{"compound": "Ga3P2Sb", "space_group": "P-4m2", "method": "PET-MAD-S 1.6+D3(BJ) (machine-learned potential)", "lowest zone-center optical phonon frequency (negative if imaginary) [1/cm]": 48.18}
{"compound": "MnCoTe", "space_group": "F-43m", "system": "+3% uniaxial strain along [111]", "method": "PET-OMat-S (machine-learned potential)", "lowest zone-center optical phonon frequency (negative if imaginary) [1/cm]": 167.5}
{"compound": "Ga4AlP4Sb", "space_group": "Imm2", "method": "HSE06", "lowest zone-center optical phonon frequency (negative if imaginary) [1/cm]": 69.74}
{"compound": "In3GaSe2S2", "space_group": "R3m", "system": "-1.5% uniaxial strain along [11-20]", "method": "PET-OMat-S+D3(BJ) (machine-learned potential)", "lowest zone-center optical phonon frequency (negative if imaginary) [1/cm]": 19.65}
{"compound": "Ba2CaB2O6", "space_group": "R-3m", "method": "GGA-PBEsol", "lowest zone-center optical phonon frequency (negative if imaginary) [1/cm]": 56.38, "relative permittivity εr (electronic contribution, averaged over directions)": 3.521, "direction-averaged n(0)": 1.876, "refractive index difference ne − no": -0.145}
{"compound": "In3GaN2As2", "space_group": "Cm", "system": "+1% biaxial strain in the (010) plane", "method": "GAM", "lowest zone-center optical phonon frequency (negative if imaginary) [1/cm]": 54.61}
{"compound": "YTlSTe", "space_group": "R3m", "method": "GGA-PBEsol", "lowest zone-center optical phonon frequency (negative if imaginary) [1/cm]": 49.50, "relative permittivity εr (electronic contribution, averaged over directions)": 9.813, "mean κ_lat (T = 300 K) [W m-1 K-1]": 1.182, "κL perpendicular to c at 300 K [W m-1 K-1]": 1.397, "average κL at 300 K (isotopically pure) [W m-1 K-1]": 1.186, "direction-averaged n(0)": 3.132}
{"compound": "FrAu2CuSe2", "space_group": "C2/m", "system": "+2% uniaxial strain along [010]", "method": "r²SCAN", "lowest zone-center optical phonon frequency (negative if imaginary) [1/cm]": 34.44, "relative permittivity εr (electronic contribution, averaged over directions)": 5.295, "direction-averaged n(0)": 2.301}
{"compound": "MnNi7", "space_group": "Fm-3m", "system": "-2.25% biaxial strain in the (001) plane", "method": "MEAM (force field)", "lowest zone-center optical phonon frequency (negative if imaginary) [1/cm]": 149.3}
{"compound": "ordered Ba0.5Sr0.5As", "space_group": "P-6m2", "method": "GGA-PBEsol", "lowest zone-center optical phonon frequency (negative if imaginary) [1/cm]": 94.36}
{"compound": "rocksaline MgMoN2", "method": "GGA-PBEsol", "lowest zone-center optical phonon frequency (negative if imaginary) [1/cm]": 122.5, "mean κ_lat (T = 300 K) [W m-1 K-1]": 55.23, "κL perpendicular to c at 300 K [W m-1 K-1]": 68.26, "lattice thermal conductivity parallel to c (300 K) [W m-1 K-1]": 29.16, "average κL at 300 K (isotopically pure) [W m-1 K-1]": 67.89}
{"compound": "HfVAl2", "space_group": "I4/mmm", "method": "HISS", "lowest zone-center optical phonon frequency (negative if imaginary) [1/cm]": 31.21}
{"compound": "RuPtO4", "space_group": "Cmmm", "system": "at 4 GPa", "method": "GGA-PBEsol", "lowest zone-center optical phonon frequency (negative if imaginary) [1/cm]": 72.48}
{"compound": "LiFe2Si", "space_group": "Fm-3m", "method": "WC", "lowest zone-center optical phonon frequency (negative if imaginary) [1/cm]": 214.2}
{"compound": "Ru2PtPd", "space_group": "P4/mmm", "method": "HSE06", "lowest zone-center optical phonon frequency (negative if imaginary) [1/cm]": 122.1}
{"compound": "In2AlGaAs2Sb2", "space_group": "Pm", "system": "+3% biaxial strain in the (001) plane", "method": "GAM", "lowest zone-center optical phonon frequency (negative if imaginary) [1/cm]": 46.83}
{"compound": "ScB2C2", "space_group": "I4/mcm", "method": "PET-MAD-S 1.6 (machine-learned potential)", "lowest zone-center optical phonon frequency (negative if imaginary) [1/cm]": 190.2}
{"compound": "Zr3Sc3Ru2Pd4", "space_group": "I4/mmm", "system": "+0.8% biaxial strain in the (110) plane", "method": "GGA-PBEsol", "lowest zone-center optical phonon frequency (negative if imaginary) [1/cm]": 71.11}
{"compound": "RbAlIn2I6", "space_group": "R3", "method": "GGA-PBEsol", "lowest zone-center optical phonon frequency (negative if imaginary) [1/cm]": 22.00, "relative permittivity εr (electronic contribution, averaged over directions)": 4.954, "direction-averaged n(0)": 2.226}
{"compound": "Li2TiF6", "space_group": "P-31m", "method": "r²SCAN", "lowest zone-center optical phonon frequency (negative if imaginary) [1/cm]": 182.0}
{"compound": "ordered InAs0.25Sb0.75", "space_group": "Pmm2", "method": "vdW-DF2", "lowest zone-center optical phonon frequency (negative if imaginary) [1/cm]": 31.31}
{"compound": "MgRuIrGe", "space_group": "F-43m", "method": "HSE06", "lowest zone-center optical phonon frequency (negative if imaginary) [1/cm]": 170.9}
{"compound": "PtNi3O6", "space_group": "R3", "method": "HSE06", "lowest zone-center optical phonon frequency (negative if imaginary) [1/cm]": 186.7}
{"compound": "Ag3BiS4", "space_group": "I-42m", "method": "GGA-PBEsol", "lowest zone-center optical phonon frequency (negative if imaginary) [1/cm]": 42.25}